Calculated properties

1. defect chalcopyrite CdAl2S4, (110) biaxial strain, ε = +2%: rSCAN calculated band gap 3.3 eV; vs observed: unstrained CdAl2S4 (tetragonal, I-4): band gap = 4.2 eV (approximate)
2. Li2TaSbO6 (R-3): WC harmonic average of the effective mass of holes over crystal directions 2.221 m₀
3. FeNiGe2 (Pmc2_1, orthorhombic): PET-OMat-S (machine-learned potential) arithmetic mean of the Voigt and Reuss shear moduli 62.71 GPa, VRH Young's modulus 162.3 GPa
4. Hf3Zr4C2N5 (I4mm, tetragonal), (001) biaxial strain, ε = +1.6%: PET-MAD-S 1.6 (machine-learned potential) strain energy per atom 9.862 meV atom⁻¹, mean in-plane stress σ∥ (positive = tensile) 7.809 GPa
5. W2PtSe2Te4 (P3m1, trigonal), constrained to the Cr2PtSe2Te4 lattice: GGA-PBEsol (remark: doubtful) electronic DOS in a window of about ±0.2 eV centered on the Fermi energy 0.367 states/eV per atom
6. TaOS (Cmmm, orthorhombic), P = 8 GPa: GGA-PBEsol electronic DOS in a window of about ±0.2 eV centered on the Fermi energy 0.480 states/eV per atom
7. MnNbSi2 (P21): GGA-PBE magnetic moment per atom 0.3 μB per atom
8. Mg2TiSiO6 (R3, rhombohedral), uniaxial [0001] strain of +3%: GGA-PBE strain energy per atom 6.892 meV atom⁻¹, uniaxial stress σ (positive in tension) 7.516 GPa
9. Sc3NiBC3 (Cm, monoclinic): r²SCAN (remark: doubtful: it includes the strain energy of another functional's geometry) formation energy -0.6 eV per atom
10. TiMoC (I-4m2), -1% biaxial strain in the (001) plane: PET-OMat-S (machine-learned potential) strain energy per atom 3.601 meV atom⁻¹, mean in-plane stress σ∥ (positive = tensile) -4.401 GPa
11. ordered Hf0.5Zr0.5N (P4/mmm, tetragonal), P = 3 GPa: RPBE calculated band gap 0.0 eV
12. Al3As2Sb (P3m1, trigonal): GGA-PBEsol θD^el 338.4 K, harmonic average of the effective mass of holes over crystal directions 0.228 m₀
13. InSe, freestanding sheet, biaxially strained in plane by -0.5%: GGA-PBE softest optical mode frequency at q = 0 (negative if unstable) 36.74 cm-1
14. AlW3 (Fm-3m, cubic): PET-MAD-S 1.6 (machine-learned potential) formation energy 0.1 eV per atom
15. CdSn2ZnO4 (Imm2, orthorhombic): MACE-MPA-0 (machine-learned potential) formation energy -1.2 eV per atom
16. NbOSe (Cmmm, orthorhombic): GGA-PBEsol (remark: doubtful: it includes the strain energy of another functional's geometry) formation energy -1.5 eV per atom
17. GeSc2SeTe3 (Imm2, orthorhombic), (100) biaxial strain, ε = +3%: MACE-MPA-0 (machine-learned potential) atomic volume 30 A^3/atom
18. ordered CuCl0.5I0.5 (P4mm, tetragonal): GW (G₀W₀@PBEsol) calculated minimum direct band gap 1.819 eV
19. K2AgTaS4 (Fddd): HSE06@PBE calculated minimum direct band gap 3.640 eV
20. MgPbO2 (P4mm, tetragonal): rev-vdW-DF2 electron band mass 0.39 m₀
21. LiSbO2 (R-3m): GGA-PBE harmonic average of the effective mass of holes over crystal directions 1.179 m₀, elastic modulus C11 143.9 GPa, elastic modulus C12 69.81 GPa, elastic modulus C13 38.97 GPa, elastic modulus C33 109.1 GPa
22. FeSe (Fm-3m): r²SCAN+rVV10 (remark: not the ground state; doubtful: it includes the strain energy of another functional's geometry) total-energy difference E − E_P4/nmm 11.35 meV atom⁻¹
23. PbSnI4 (R-3m, rhombohedral): r²SCAN+rVV10 calculated band gap 2.2 eV
24. BiTlSe2 (R-3m, rhombohedral): r²SCAN atomic volume 30 A^3/atom
25. Ta2O5 (Cmmm, orthorhombic), (010) biaxial strain, ε = -0.5%: DFT-LDA (remark: doubtful) electron band mass 0.38 m₀
26. Li4AgF5 (C2/m, monoclinic), +1.5% biaxial (001) strain at constant perpendicular cell length: GGA-PBEsol calculated minimum direct band gap 2.761 eV
27. 10H-SiC (P3m1, trigonal), uniaxial [1-100] strain of +1%: r²SCAN strain averaged over the two transverse directions -0.131 %
28. HfTaTi2Si4 (Pmmm, orthorhombic): WC (remark: doubtful: it includes the strain energy of another functional's geometry) formation energy -0.5 eV per atom
29. Sr2CaHf2O7 (I4mm, tetragonal): r²SCAN calculated minimum direct band gap 4.445 eV
30. Hf2Ta3C5 (C2/m, monoclinic): GGA-PBE electronic DOS in a window of about ±0.2 eV centered on the Fermi energy 0.266 states/eV per atom
31. LaBiIn2O6 (R32): MACE-MPA-0 (machine-learned potential) atomic volume 14 A^3/atom
32. NbSF2 (P4/mmm), -1.5% biaxial strain in the (001) plane: GGA-PBEsol (remark: doubtful) strain energy per atom 8.387 meV atom⁻¹